DFT (r2SCAN) predicts that a (100)-oriented CaFe2O4-type NaTi₂O₄ surface has a specific surface energy of 0.9 J m⁻².
Eliashberg theory (on r2SCAN's linear response, with PBEsol's spin-orbit correction) gives BaPd3Sb (Imma) a Sommerfeld coefficient γ (r2SCAN, SOC-corrected where applicable) of 4.20 mJ/(mol K²), an anisotropic Eliashberg Tc (r2SCAN, with any spin-orbit correction) of 0.0 K, an electron-phonon coupling strength of 0.22, a superconducting transition temperature from isotropic Eliashberg theory of 0.0 K, a product λ⟨ω²⟩ of EPC constant and mean square phonon frequency in r2SCAN, with any SOC correction of 30 meV² and a logarithmic average phonon frequency ω_log in r2SCAN, including any spin-orbit correction of 9.5 meV.
r2SCAN with the coupling to phonons predicts that Zr₂AlC MAX phase (P6₃/mmc) has a Sommerfeld coefficient γ (r2SCAN, SOC-corrected where applicable) of 3.78 mJ/(mol K²).
DFT (r2SCAN) predicts that LiIr3 (Imm2) has a shear modulus μ of 126 GPa and a Young modulus of 325 GPa.